{"compound": "LaThCo4 intermetallic", "space_group": "No. 160", "method": "r²SCAN", "maximum local magnetic moment [μ_B]": 1.56, "saturation magnetization [T]": 0.00, "spin polarization ratio at the Fermi energy (absolute value) [%]": 0.00}
{"compound": "barium cobalt oxide (Ba5Co5O14)", "space_group": "No. 5", "method": "r2SCAN+U", "remark": "the magnetic order is undecided", "maximum local magnetic moment [μ_B]": 2.89, "saturation magnetization [T]": 0.32, "FM stabilisation energy against the most favourable competing order [meV per magnetic atom]": 0.0}
{"compound": "Ba24NiV7O40", "space_group": "I-4m2", "method": "r2SCAN+U", "maximum local magnetic moment [μ_B]": 1.85, "saturation magnetization [T]": 0.08}
{"compound": "ZrTi2Bi intermetallic", "space_group": "No. 63", "method": "r²SCAN", "maximum local magnetic moment [μ_B]": 0.70, "saturation magnetization [T]": 0.00, "spin polarization ratio at the Fermi energy (absolute value) [%]": 0.00, "FM stabilisation energy against the most favourable competing order [meV per magnetic atom]": -25}